Computed values

Calculations on orthorhombic Ta<sub>3</sub>ZrNb<sub>2</sub>Sn<sub>2</sub> [Pmm2, orthorhombic] with PBEsol yield a mean bond length at the Zr site for 14-fold coordination of 3.095 Å.

With rev-vdW-DF2, we obtain for the neutral point defect V<sub>Te</sub> (site 3 of 7) in trigonal ordered MoS<sub>0.25</sub>Te<sub>1.75</sub> [P3m1, trigonal] (cell size N<sub>atoms</sub> = 36) a calculated HOMO-LUMO energy gap ΔE<sub>HL</sub> of 0.000 eV.

With PBE, we obtain for fcc Cu a N(E) within ~0.4 eV of E<sub>F</sub> of 0.286 states/eV per atom.

Calculations on the neutral point defect Si<sub>Pd</sub> in orthorhombic PtPdSi<sub>2</sub> [Pmn2<sub>1</sub>, orthorhombic] (cell size N<sub>atoms</sub> = 32) with LDA yield a N(E) within ~0.4 eV of E<sub>F</sub> of 0.296 states/eV per atom.

With PBE, we obtain for the (110) orthorhombic Au<sub>2</sub>PbP<sub>2</sub> surface [Cmcm, orthorhombic] (12.7 Å thick layer) an electron work function of 4.5 eV.

With r2SCAN, we obtain for orthorhombic Y<sub>3</sub>SeS<sub>2</sub> [Immm, orthorhombic] a calculated band gap of 0.0 eV.

Calculations on the (11-20) trigonal HfNb<sub>2</sub> surface [P-3m1, trigonal] (9.4 Å thick layer) with PBEsol yield a N(E) within ~0.2 eV of E<sub>F</sub> of 1.411 states/eV per atom.

Calculations on the (11-20) trigonal HgAs<sub>2</sub>O<sub>6</sub> surface [P-31m, trigonal] (7.4 Å thick layer) with HSE06@PBE yield a VBM depth below vacuum of 8.3 eV.

With PBEsol, we obtain for the neutral point defect V<sub>N</sub> (next to 3 Ge) in tetragonal HfGe<sub>5</sub>N<sub>8</sub> [I-4, tetragonal] (cell size N<sub>atoms</sub> = 28) a mean radial shift ⟨Δr⟩ of the defect's first neighbours (negative if inward) of -0.053 Å and a displacement d<sub>max</sub> of the most displaced host atom of 0.190 Å.

Calculations on the (101) tetragonal ordered CoGe<sub>0.4</sub>Si<sub>0.6</sub> surface [P4/mmm, tetragonal] (10.8 Å thick layer) with r2SCAN (remark: doubtful: it includes the strain energy of another functional's geometry) yield a specific surface energy of 1.5 J/m².

Calculations on orthorhombic Ni<sub>2</sub>AlAs [Pmc2<sub>1</sub>, orthorhombic] with MACE-MPA-0 (machine-learned potential) yield a volume of 14 Å3/atom.

Calculations on the (110) orthorhombic TiVGe<sub>2</sub>Si<sub>2</sub> surface [F222, orthorhombic] (6.3 Å thick layer) with PBE yield an electron work function of 4.6 eV.

With LDA, we obtain for the (11-20) hexagonal CoAg surface [P-6m2, hexagonal] (6.6 Å thick layer) an electron work function of 4.7 eV.

With MACE-MPA-0 (machine-learned potential), we obtain for Ga2Sc2PN3 [I4/mmm] (remark: doubtful: the cell and its end members may not have kept one structure) a mixing energy relative to GaScN<sub>2</sub> and GaScP<sub>2</sub> in the P4/mmm structure of 115.4 meV/atom.

Calculations on the (100) orthorhombic ZnGeN<sub>2</sub> surface [Pna2<sub>1</sub>, orthorhombic] (8.2 Å thick layer) with HSE06@PBE yield a VBM depth below vacuum of 6.4 eV.

With LDA, we obtain for the point defect Zn<sub>Sn</sub> in rhombohedral Au<sub>5</sub>Sn [R32, rhombohedral] (1 of 4 replaced) (remark: doubtful) a N(E) within ~0.4 eV of E<sub>F</sub> of 0.316 states/eV per atom.

Calculations on orthorhombic W<sub>2</sub>MoSi<sub>6</sub> [C222, orthorhombic] with PET-OMat-S (machine-learned potential) yield a wavenumber of the lowest-lying optical phonon at the Brillouin zone centre (negative if imaginary) of 141.1 cm⁻¹.

With PBE, we obtain for a neutral Bi vacancy in Nb6BiSb [Pm-3] (32-atom cell, from the pure elements) an energy of formation of 3.9 eV.

Calculations on the (100) surface of Sr2ZrTiO6 [I4/m] (5.6 Å film) with PBEsol yield an electron affinity χ of 1.8 eV.

With LDA, we obtain for the (100) tetragonal Bi<sub>2</sub>O<sub>2</sub>Se surface [I4/mmm, tetragonal] (3.9 Å thick layer) an electron affinity χ of 3.7 eV.

Calculations on the (001) monoclinic KVSe<sub>2</sub> surface [C2/c, monoclinic] (7.8 Å thick layer) with PBEsol yield an electron affinity χ of 3.8 eV.

Calculations on the (10-10) surface of hcp Co [P63/mmc] (13.0 Å film) with PBE yield a N(E) within ~0.2 eV of E<sub>F</sub> of 0.947 states/eV per atom, a DOS spin polarization near E<sub>F</sub> of -66.99 % and a largest atomic spin magnetic moment of 1.799 μB.

Calculations on the neutral point defect V<sub>Mo</sub> (next to 3 S and 3 Se) in trigonal ordered MoS<sub>0.5</sub>Se<sub>1.5</sub> [P3m1, trigonal] (cell size N<sub>atoms</sub> = 24) with PBE+D3(BJ) (remark: doubtful) yield a total spin magnetic moment of the cell of 0.375 μB and a largest atomic spin magnetic moment of 0.060 μB.

With PET-OMat-S (machine-learned potential), we obtain for ZnNiIn₄O₈ [F-43m, #216] a bulk modulus K of 135 GPa.